DFT results

Crystal & Symmetry & Method & Nearest neighbours (Pa–Te) [Å] & Nearest neighbours (Tl–Te) [Å] \\
\hline
Tl3PaTe4 & Cmmm & r2SCAN+rVV10 & 2.93 & 3.31 \\